DFT results

compound; symmetry; functional; volume [Å³ per atom]
triclinic CdPb2S2Se; P1, No. 1; HSE06 hybrid DFT; 27.2
monoclinic Mo2SSeTe2; Cm, No. 8; r²SCAN+D3(BJ); 22.3
SrMg2Ag2Sn2; R-3m; MACE-MPA-0 (machine-learned potential); 24.8
rhombohedral Y2LaB6; R-3m, No. 166; GGA-PBEsol; 12.5